First-principles data

HSE run on β-Ga2O3, gallium-site vanadium, Ga site, CN = 6 (O), d_avg = 2.00 Å, M = 1 μB (q = +1), 2 μB (q = 0) finished: ΔQ (+1/0) = 1.40 amu^½ Å, largest shift in atomic position between the relaxed +1 and 0 charge states = 0.11 Å